compound	case	method	remark	result
fluorinated (-111)-oriented slab of monoclinic ZrO2 with 18.0 × 10¹⁴ fluorine atoms per cm²	ligand transfer F* + In(CH3)3 → CH3* + InF(CH3)2, which hands CH3 to a top Zr atom (originally bonded to 5 F and 3 O), surface area of 1.33 nm² per cell	rev-vdW-DF2//r2SCAN+rVV10	not checked against measurements; the starting site has a lower form; the surface is metastable, as it has a lower form	relative energy of the most stable bound configuration found, referenced to the separated reactants -1.13 eV; E(separated products) − E(most strongly bound state found) 2.09 eV
fluorinated wurtzite ZnO(10-10), with 11.9 F per nm²	ligand transfer F* + Al(C2H5)3 → C2H5* + AlF(C2H5)2, which hands C2H5 to a top Zn atom (originally bonded to 4 F and 1 O), 1.34 nm² cell	HSE06-D3(BJ)//r2SCAN+rVV10	not checked against measurements; the surface is metastable, as it has a lower form	relative energy of the most stable bound configuration found, referenced to the separated reactants -2.43 eV; E(separated products) − E(most strongly bound state found) 1.80 eV
α-AlF3(01-12) at its fivefold site	ligand transfer F* + AlCl(CH3)2 → Cl* + AlF(CH3)2, which hands Cl to a top Al atom (originally bonded to 5 F), 1.92 nm² cell	HSE06-D3(BJ)//r2SCAN+rVV10	not checked against measurements	relative energy of the most stable bound configuration found, referenced to the separated reactants -2.67 eV
LaF3 (0001) surface	ligand transfer F* + BCl3 → Cl* + BFCl2, which hands Cl to a top La atom (originally bonded to 9 F; already with 2 Cl in place of as many F), surface area of 1.33 nm² per cell	rev-vdW-DF2//r2SCAN+rVV10	not checked against measurements	relative energy of the most stable bound configuration found, referenced to the separated reactants -1.59 eV
InF3 (01-12) surface	ligand transfer F* + HBr → Br* + HF, which hands Br to a top In atom (originally bonded to 6 F), surface area of 1.17 nm² per cell	ωB97M-V//r2SCAN+rVV10	not checked against measurements	relative energy of the most stable bound configuration found, referenced to the separated reactants -1.54 eV; E(separated products) − E(most strongly bound state found) 1.03 eV
non-crystalline HfOF2	ligand transfer F* + BCl3 → Cl* + BFCl2, which hands Cl to a top Hf atom (originally bonded to 6 F), surface area of 1.39 nm² per cell	rev-vdW-DF2//r2SCAN+rVV10	not checked against measurements; one site of one small amorphous model	relative energy of the most stable bound configuration found, referenced to the separated reactants -1.05 eV; E(separated products) − E(most strongly bound state found) 0.76 eV
β-ZrF4(-111)	ligand transfer F* + Al(C2H5)3 → C2H5* + AlF(C2H5)2, which hands C2H5 to a top Zr atom (originally bonded to 6 F), 1.80 nm² cell	rev-vdW-DF2//r2SCAN+rVV10	not checked against measurements	relative energy of the most stable bound configuration found, referenced to the separated reactants -1.27 eV; E(separated products) − E(most strongly bound state found) 1.45 eV
ScF3(100) at its fivefold site	ligand transfer F* + SiCl4 → Cl* + SiFCl3, which hands Cl to a top Sc atom (originally bonded to 5 F), surface area of 1.62 nm² per cell	HSE06-D3(BJ)//r2SCAN+rVV10	not checked against measurements	relative energy of the most stable bound configuration found, referenced to the separated reactants -1.24 eV; E(separated products) − E(most strongly bound state found) 0.85 eV